DFT results

AgSbS2 (Pnma), (100) surface, 6.2 Å film by hybrid DFT (HSE06) => E_vac − E_VBM 6.0 eV